Compound & Space group & Case & Method & Remark & Result \\
\hline
orthorhombic Nb$_3$TaCu$_2$Sb$_6$ & Fmm2 & - & DFT (r2SCAN) & - & density of states within about 0.4 eV of the Fermi level 0.539 states/eV per atom; energy of mixing from CuNb2Sb3 and CuTa2Sb3 in the P-4m2 structure -0.953 meV/atom \\
monoclinic Pb$_3$BiRu$_2$ & C2/m & - & hybrid DFT (HSE06) & - & density of states within about 0.4 eV of the Fermi level 0.373 states/eV per atom \\
cubic NiIrScY & F$\bar{4}$3m & Ni$_{Ir}^{×}$ center, 32 atoms/cell & hybrid DFT (HSE06) & - & density of states within about 0.4 eV of the Fermi level 0.464 states/eV per atom \\
cubic PtFe$_2$ & Fd$\bar{3}$m & Ir$_{Pt}$ center, 1 in every 8 substituted & DFT (r2SCAN) & - & density of states within about 0.4 eV of the Fermi level 0.479 states/eV per atom; spin polarisation near the Fermi level -47.94 %; largest spin moment on one atom 2.865 μB \\
rhombohedral Sn$_4$AuNi$_2$ & R$\bar{3}$m & Pd$_{Au}$ center, 1 in every 4 substituted & DFT (LDA) & - & density of states within about 0.4 eV of the Fermi level 0.376 states/eV per atom \\
tetragonal Al$_6$AgCa & P4/mmm & - & r2SCAN-L & - & density of states within about 0.4 eV of the Fermi level 0.249 states/eV per atom \\
monoclinic ZrHfO & P2$_1$/c & Nb$_{Zr}$ center, 1 in every 8 substituted & r2SCAN-L & - & density of states within about 0.4 eV of the Fermi level 0.376 states/eV per atom \\
FeCo4Cu3 & Pmmm & - & DFT (PBEsol) & - & density of states within about 0.4 eV of the Fermi level 0.980 states/eV per atom; spin polarisation near the Fermi level -62.61 %; largest spin moment on one atom 2.586 μB \\
L12 Co$_3$Ta & Pm$\bar{3}$m & - & optB88-vdW & - & density of states within about 0.4 eV of the Fermi level 0.996 states/eV per atom \\
hexagonal GaTi$_6$Si & P$\bar{6}$m2 & Ga$_{Ti}^{×}$ center (site 1 of 2), 24 atoms/cell & DFT (PBEsol) & - & density of states within about 0.4 eV of the Fermi level 0.983 states/eV per atom \\
orthorhombic NiZrSi & Imm2 & C$_{i}^{×}$ center, 24 atoms/cell & DFT (PBEsol) & - & density of states within about 0.4 eV of the Fermi level 0.530 states/eV per atom \\
cubic Mn$_2$W & Fd$\bar{3}$m & V$_{W}^{×}$ center, 24 atoms/cell & vdW-DF2 & - & density of states within about 0.4 eV of the Fermi level 1.307 states/eV per atom \\
trigonal Pt$_3$ZrMg$_2$ & P$\bar{3}$m1 & V$_{Pt}^{×}$ center (next to 5 Mg and 3 Zr), 36 atoms/cell & hybrid DFT (HSE06) & - & density of states within about 0.4 eV of the Fermi level 0.389 states/eV per atom \\
cubic CuAgYMg & F$\bar{4}$3m & V$_{Mg}^{×}$ center, 32 atoms/cell & DFT (PBEsol) & - & density of states within about 0.4 eV of the Fermi level 0.650 states/eV per atom \\
trigonal Cu$_4$Ba$_3$P$_4$ & P$\bar{3}$m1 & As$_{P}$ center (3-fold site), 1 in every 12 substituted & DFT (PBEsol) & - & density of states within about 0.4 eV of the Fermi level 0.442 states/eV per atom \\
triclinic BiY$_6$As$_2$S$_3$ & P$\bar{1}$ & As$_{S}^{×}$ center (site 1 of 2), 36 atoms/cell & DFT (PBEsol) & - & density of states within about 0.4 eV of the Fermi level 0.318 states/eV per atom \\
CuPd6AuSn4 & P-3m1 & Ag substituting for Au, 1 in 4 & DFT (r2SCAN) & - & density of states within about 0.4 eV of the Fermi level 0.334 states/eV per atom \\
hexagonal InSc$_3$N$_2$ & P6$_3$/mmc & - & HISS & doubtful & density of states within about 0.4 eV of the Fermi level 0.264 states/eV per atom \\
orthorhombic TiSi & Cmmm & V$_{Ti}^{×}$ center, 32 atoms/cell & r2SCAN+rVV10 & - & density of states within about 0.4 eV of the Fermi level 0.574 states/eV per atom \\
tetragonal Bi$_4$Sc$_5$Te & I4/m & - & DFT (r2SCAN) & - & density of states within about 0.4 eV of the Fermi level 0.355 states/eV per atom \\
cubic WV$_3$ & Fm$\bar{3}$m & Vac$_{V}^{×}$ center (next to 8 V), 32 atoms/cell & DFT (PBEsol) & - & density of states within about 0.4 eV of the Fermi level 1.318 states/eV per atom \\
cubic Ni$_4$ScLa & F$\bar{4}$3m & V$_{Ni}^{×}$ center, 24 atoms/cell & DFT (r2SCAN) & - & density of states within about 0.4 eV of the Fermi level 0.707 states/eV per atom \\
rhombohedral CuPt$_3$Ca$_2$ & R$\bar{3}$m & - & vdW-DF-C09 & - & density of states within about 0.4 eV of the Fermi level 0.490 states/eV per atom \\
tetragonal InPd$_3$La$_2$Si$_4$ & P$\bar{4}$m2 & Pd$_{La}^{×}$ center, 30 atoms/cell & rMS-RPBEl & - & density of states within about 0.4 eV of the Fermi level 0.363 states/eV per atom \\
cubic GaNi$_4$Zr & F$\bar{4}$3m & Ga$_{Zr}^{×}$ center, 24 atoms/cell & HISS & - & density of states within about 0.4 eV of the Fermi level 0.471 states/eV per atom \\
cubic Ga$_3$AlRh$_4$Li$_8$ & P$\bar{4}$3m & - & MS-PBEl & - & density of states within about 0.4 eV of the Fermi level 0.311 states/eV per atom \\
Zr6CoGa2 & P-62m & Ta substituting for Zr (14-fold site), 16.7% Ta & MS-B86bl & - & density of states within about 0.4 eV of the Fermi level 1.010 states/eV per atom \\
hexagonal Ta$_4$B$_7$P & P6/mmm & dopants on mutually distant sites & OFR2 & - & density of states within about 0.4 eV of the Fermi level 0.342 states/eV per atom \\
triclinic NbTa$_3$Hf$_3$C$_7$ & P1 & Cl$_{C}$ center (site 4 of 7), 1 in every 14 substituted & MS0 & - & density of states within about 0.4 eV of the Fermi level 0.283 states/eV per atom \\
Ni8AgCu3Sn4 & P4/mmm & Ga substituting for Sn (next to 4 Ag, 2 Cu and 8 Ni), 1 in 8 & hybrid DFT (HSE06) & - & density of states within about 0.4 eV of the Fermi level 0.379 states/eV per atom \\
WVS3Te & #156 & - & DFT (r2SCAN) & - & density of states within about 0.4 eV of the Fermi level 0.227 states/eV per atom; spin polarisation near the Fermi level -30.72 %; largest spin moment on one atom 1.015 μB \\
tetragonal InPt$_2$U$_2$ & P4$_2$/mnm & - & GAM & - & density of states within about 0.4 eV of the Fermi level 1.951 states/eV per atom; spin polarisation near the Fermi level 57.21 %; largest spin moment on one atom 2.450 μB \\